compound	symmetry	system	method	remark	result	expt.
Co₃Fe	Pm3̄m, cubic	-	LDA (VWN)	-	theoretical VBM–CBM gap 0.0 eV	-
SnGe₂Si₃N₈	Pm, monoclinic	biaxially strained by +2.4% in the (001) plane	PET-OMAD-S (machine-learned potential)	-	strain energy Es 11.01 meV/atom; direction-averaged in-plane stress σip (positive for tension) 5.287 GPa	-
wurtzite AlP	-	-	GW (G₀W₀@PBE)	-	theoretical VBM–CBM gap 2.8 eV	AlP (F-43m): band gap 2.52 eV
Al2PAs	R-3m	+2% biaxial strain in the (0001) plane	PBE	-	density of states N(E) averaged over approximately EF ± 0.2 eV 0.385 states/eV per atom; average band velocity magnitude at EF 6.635 10⁵ m/s; strain energy Es 6.264 meV/atom; direction-averaged in-plane stress σip (positive for tension) 2.704 GPa	-
HfO₂	P4₂/nmc, tetragonal	uniaxially strained by +2% along [001], zero transverse strain	PBEsol	-	static k value 98	unstrained HfO2 (phase not stated): static permittivity 21 (approximate value)
RbNbO3	Pm	on the lattice of KNbO3	HSE06@PBE	doubtful: the cells may differ in a second way, such as a distortion that only some of them made, so their differences needn't come from the stated change	theoretical VBM–CBM gap 3.5 eV	-
Ta₂GaC MAX phase	P6₃/mmc, hexagonal	-	PBE	-	D_calc 12.76 g/cc; mean nearest-neighbor separation 2.347 angstrom; a 3.123 angstrom; avg. NN distance at the Ta site (3 neighbors) 2.185 angstrom	density 13.05 g/cm³ (theoretical density from lattice parameters), a = 3.1, c = 13.57 Å (MAX phase)
Pd₃Bi₂AlI₂	I4̄m2, tetragonal	at 4.5 GPa	r2SCAN+rVV10	-	density of states N(E) averaged over approximately EF ± 0.2 eV 0.310 states/eV per atom	-